Simulation summary

Calculations on the 4-formula-unit SrTiO₃ perovskite supercell with 3 Ba substituted for Sr (lowest arrangement found, (001) film at +3% biaxial strain, space group Pmm2, pseudocubic axes a ≤ b) with r2SCAN+rVV10 (remark: not checked against measurements; for one orientation of the dopants; omits the quantum motion that keeps real SrTiO3 non-polar; includes local shifts around the defects) yield an average a-axis polar displacement of titanium atoms of 0.173 Å, an average polar displacement of Ti along b of 0.173 Å and a site-averaged Ti polar displacement δ_c of 0.000 Å. With r2SCAN-D4//ωB97X-D3(BJ), we obtain for the metathesis reaction SiCl(CH₃)₃ + Al(CH₃)₃ → Si(CH₃)₄ + Al(CH₃)₂Cl in the gas phase (remark: not checked against measurements) an enthalpy of the singlet transition state relative to the separated reactants at 298 K of 84.8 kJ/mol. Calculations on wurtzite AlN alloyed with Mg and Ta at 16.7% and 8.33% of the cation sites, respectively ((0001) layer biaxially strained by -2%, one Al₃₆Mg₈Ta₄N₄₈ quasirandom cell, no configurational averaging) with r2SCAN+rVV10 (remark: not checked against measurements) yield a static k value perpendicular to the c-axis at fixed strain of 8.23 and a static relative permittivity ε_r along c at constant strain of 9.78. Calculations on an O atom (bonded to 4 Ga; 2.88 Å from the defect) at an O vacancy holding two H (charge +2; as one H on metal and a hydroxyl; the missing O was bonded to 3 Ga; nearest metals Ga at 1.8 Å, Ga at 1.9 Å, Ga at 2.4 Å, Ga at 3.1 Å and Ga at 3.5 Å) in amorphous Ga2O3 with LAK on r2SCAN geometries (remark: such values missed their lab check; a learned potential made the glass) yield a ¹⁷O NMR quadrupolar coupling parameter C_Q of -1.76 MHz. Calculations on gaseous RhBr3 (name: rhodium tribromide) with r2SCAN-D4//ωB97X-D3(BJ) (remark: a ground state's spin is unsure) yield an E(triplet) − E(singlet) of -0.19 eV and a quintet-state electronic energy relative to the singlet state of -0.06 eV. Calculations on HfCp(NMe2)3 adsorbed on Si(100)-(2×1), with one F on each dimer atom (coverage 0.85 per nm², reacted: split into HfC9H17N2F (with F from the surface, unbound) and C2H6N (on Si), 1 Hf-N bond opened) with HSE06-D3//r2SCAN+rVV10 (remark: not checked against measurements; other products may be lower) yield a reactive chemisorption energy, gas-phase reference (negative = exothermic) of -1.79 eV. With scalar-relativistic r2SCAN, we obtain for the ruthenium–osmium neutral-atom pair in isolation (most stable electronic state found within the spin-unrestricted approach) a total spin squared ⟨S²⟩ at an interatomic distance of 1.5 Å of 2.01, a total spin squared ⟨S²⟩ at an interatomic distance of 1.6 Å of 2.01, a total spin squared ⟨S²⟩ at an interatomic distance of 1.8 Å of 2.01 and a total spin squared ⟨S²⟩ at an interatomic distance of 2 Å of 6.04. With RPBE//rev-vdW-DF2, we obtain for the elementary step cyclo[C(CH₂CH₃)CH(O)CHCHCHCH]* + O* -> cyclo[C(CH₂CH₂)CH(O)CHCHCHCH]* + OH* on the Ru(101̄5) surface a ΔE‡ from the separately adsorbed reactants of 1.82 eV.